DFT results

NaGaSb4 in F222 | an independent-particle absorption spectrum (r2SCAN+rVV10, shifted to G0W0's gap) | calculated offset of the absorption edge above E_g 0.30 eV | 589 nm birefringence 2.467 | n(589 nm) 4.95
ordered In0.5Ga0.5Se in R3m | an independent-particle absorption spectrum (r2SCAN+rVV10, shifted to HSE06's gap) | calculated offset of the absorption edge above E_g 0.16 eV | 589 nm birefringence 0.054 | n(589 nm) 2.99
LiMgGa2AlTe4 in P21/c | an independent-particle absorption spectrum (r2SCAN+rVV10, shifted to HSE06's gap) | calculated offset of the absorption edge above E_g 0.40 eV | 589 nm birefringence 0.104 | n(589 nm) 3.08
molybdenum dioxydichloride in C2/m | an independent-particle absorption spectrum (r2SCAN, shifted to HSE06's gap) | calculated offset of the absorption edge above E_g 0.53 eV | 589 nm birefringence 0.355 | n(589 nm) 2.26
InBO2 in P-6m2 | an independent-particle absorption spectrum (r2SCAN+rVV10, shifted to HSE06's gap) | calculated offset of the absorption edge above E_g 0.60 eV | 589 nm birefringence 0.465 | n(589 nm) 2.59
BiScO4 in P2/c | an independent-particle absorption spectrum (r2SCAN, shifted to HSE06's gap) | calculated offset of the absorption edge above E_g 0.24 eV
InMoTe2Br in Pca21 | an independent-particle absorption spectrum (r2SCAN+rVV10, shifted to HSE06's gap) | calculated offset of the absorption edge above E_g 0.00 eV | 589 nm birefringence 0.869 | n(589 nm) 4.60
YSiS3 in R-3 | an independent-particle absorption spectrum (r2SCAN, shifted to HSE06's gap) | calculated offset of the absorption edge above E_g 0.07 eV | 589 nm birefringence 0.323 | n(589 nm) 2.48
Fe4O5 in P21, gap: own, wavelength: 589, thickness: 30 | r2SCAN+U | calculated offset of the absorption edge above E_g 0.41 eV | calculated E_P at the smallest direct gap 0.00 eV | n(589 nm) 2.60 | 589 nm birefringence 0.283
Ca2FeOsO6 in P21/c, gap: own, wavelength: 589, thickness: 50 | r2SCAN+U | calculated offset of the absorption edge above E_g 0.06 eV | calculated E_P at the smallest direct gap 0.17 eV | n(589 nm) 2.32 | 589 nm birefringence 0.232
Ag7HgZrNb7O24 in R3, gap: HSE06, wavelength: 589, thickness: 500 | an independent-particle absorption spectrum (r2SCAN, shifted to HSE06's gap) | calculated offset of the absorption edge above E_g 0.24 eV | n(589 nm) 2.41 | 589 nm birefringence 0.095
SrCu2O3 in Cmmm | r2SCAN+U | calculated offset of the absorption edge above E_g 0.44 eV | 589 nm birefringence 4.021 | n(589 nm) 4.11
CuAu-ordered Ga2SbAs in P-4m2 | an independent-particle absorption spectrum (r2SCAN, shifted to HSE06's gap) | calculated offset of the absorption edge above E_g 0.11 eV | 589 nm birefringence 0.063 | n(589 nm) 4.19
ZnAl2Te4 in I-4, gap: HSE06, wavelength: 193, thickness: 500 | an independent-particle absorption spectrum (r2SCAN, shifted to HSE06's gap) | calculated offset of the absorption edge above E_g 0.06 eV | n(193 nm) 1.77 | 193 nm birefringence 0.049
Pb4La2O7 in P-1 | an independent-particle absorption spectrum (r2SCAN, shifted to HSE06's gap) | calculated offset of the absorption edge above E_g 0.26 eV | 589 nm birefringence 0.058 | n(589 nm) 2.29
vanadium(II) oxide in Pmmn, gap: own, wavelength: 589, thickness: 500 | r2SCAN+U | calculated offset of the absorption edge above E_g 0.58 eV | calculated E_P at the smallest direct gap 0.00 eV | n(589 nm) 2.56 | 589 nm birefringence 0.148